Simulation summary

Within PBEsol, a (100) film of Sr2In2O5 (about 14 Å thick (on the ordered crystal's own axes)) is found to have an ionization energy of 4.11 eV.

A sheet of Sc$_{2}$BiSbTe$_{6}$ (space group Pm) (1 layer) was studied in r2SCAN+D3(BJ) (remark: doubtful), where its ionization energy equals 6.04 eV.

Within HSE06, a SrTe$_{2}$(100) slab (space group I4/mcm) (10.4 Å film) is found to have an ionization energy of 5.23 eV.

Within HSE06, Se substituting for S (site 3 of 5) in a sheet of Hf3Ti2S10 (1 in 20) is found to have an ionization energy of 6.68 eV.

The (11-20) surface of InGa4As2Sb3 (space group R3m) (6.4 Å film) was studied in r2SCAN, where its ionization energy equals 4.98 eV.

Within LDA, a sheet of BiSeBr (remark: doubtful) is found to have an ionization energy of 6.29 eV.

Within PBEsol, an ordered Sc$_{2}$CS$_{0.5}$Se$_{0.5}$(11-20) slab (space group P-6m2) (3.4 Å film) is found to have an ionization energy of 4.19 eV.

Within HSE06+D3, a sheet of AsSBr (space group P2$_{1}$/m) (3 layers) is found to have an ionization energy of 6.65 eV.

a Mg$_{3}$BN$_{3}$(0001) slab (space group P6$_{3}$/m) (8.9 Å film) was studied in r2SCAN+D4, where its ionization energy equals 5.03 eV.

Within N12, an InTaO$_{4}$(001) slab (space group C2/m) (19.9 Å film) is found to have an ionization energy of 8.13 eV.

a defect wurtzite HC$_{2}$N$_{3}$(110) slab (11.6 Å film) was studied in PBEsol, where its ionization energy equals 6.60 eV.

a beta-LaS$_{2}$(100) slab (8.0 Å film) was studied in PBEsol, where its ionization energy equals 5.87 eV.

an ordered Rb$_{0.5}$Li$_{0.5}$Br(100) slab (space group P4/nmm) (10.0 Å film) was studied in HISS, where its ionization energy equals 7.47 eV.

a Rb$_{2}$CaSn$_{2}$Se$_{4}$(100) slab (space group C2/m) (7.7 Å film) was studied in LDA, where its ionization energy equals 4.70 eV.

The (010) surface of SrTeO4 (space group P2/c) (18.1 Å film) was studied in HISS, where its ionization energy equals 7.32 eV.

A sheet of TaMoSe$_{4}$ (space group Cm) (1 layer) was studied in BEEF-vdW, where its ionization energy equals 5.63 eV.